First-principles data

Compound	Symmetry	System	Functional	Resistivity at 300 K [μΩ cm]
Ca3InO	Pm-3m	at 2 GPa	DFT-r2SCAN	37.3